Calculated properties

We ran r2SCAN+rVV10 on a 6-atom Ag cluster on Si(111), with one H on each top Si atom (lowest flat-lying form) and found that its r_min(Ag-Ag) within the cluster is 2.69 Å, its d_min(H_surf) is 1.98 Å, its net Bader charge of the cluster is 0.10 e, its m_s of the cluster (Hirshfeld, net) is 0.0 Bohr magnetons and its adhesion energy from a single-point free-cluster reference at the supported geometry (positive if bound) is 1.66 eV.
When Ag_3 on clean GaN(10-10) (lowest-energy 3D or upright configuration) is calculated with r2SCAN+rVV10, the r_min(Ag-Ag) within the cluster is 2.62 Å, the d_min(N_surf) is 2.26 Å, the net Bader charge of the cluster is 0.29 e, the m_s of the cluster (Hirshfeld, net) is 0.4 Bohr magnetons and the adhesion energy from a single-point free-cluster reference at the supported geometry (positive if bound) is 3.13 eV.